r²SCAN+rVV10 run on Mo2Ru3Ni3 (P-6m2, hexagonal) (remark: doubtful: it includes the strain energy of another functional's geometry) finished: heat of formation = -0.02 eV per atom
SOGGA run on ordered Cd0.125Hg0.375Zn0.5S (P3m1, trigonal) finished: heat of formation = -0.49 eV per atom
LDA run on In3AlGa2P3Sb3 (P31m) (remark: doubtful: it includes the strain energy of another functional's geometry) finished: heat of formation = -0.17 eV per atom
r2SCAN run on AgMn2GaTe4 (I-42m) (remark: not the ground state; doubtful: it includes the strain energy of another functional's geometry) finished: heat of formation = -0.44 eV per atom
r2SCAN run on Ge2SnS2Te (P-3m1, trigonal) finished: heat of formation = -0.16 eV per atom
MACE-MPA-0 (machine-learned potential) run on Cu3AgO4 (Pmmm, orthorhombic) finished: heat of formation = -0.59 eV per atom
PBEsol run on Ti3VS6 (R-3) finished: heat of formation = -1.41 eV per atom
r2SCAN run on Ru2CuAl6 (C2/c) finished: heat of formation = -0.30 eV per atom
AM05 run on ZrPtIn (P-62m, hexagonal) (remark: doubtful: it includes the strain energy of another functional's geometry) finished: heat of formation = -0.79 eV per atom
rev-vdW-DF2 run on ordered SnTaSe3.5Te0.5 (Pm, monoclinic) finished: heat of formation = -0.46 eV per atom
PBEsol run on Hf6C2B (P-31m, trigonal), P-31m ordered phase, 33% dissimilar pairs finished: heat of formation = -0.55 eV per atom
r2SCAN run on Ti2SiGe (Pmmm) finished: heat of formation = -0.49 eV per atom
LDA run on BaRhSi (P2_13, cubic) (remark: doubtful: it includes the strain energy of another functional's geometry) finished: heat of formation = -0.66 eV per atom
r2SCAN run on Ni6AlSe2 (I4mm, tetragonal) finished: heat of formation = -0.35 eV per atom
SevenNet-0 (machine-learned potential) run on NiAu5Ag2 (I4/mmm, tetragonal) finished: heat of formation = 0.02 eV per atom
r2SCAN run on Cu2HgTiS2Se2 (Fmm2) finished: heat of formation = -0.65 eV per atom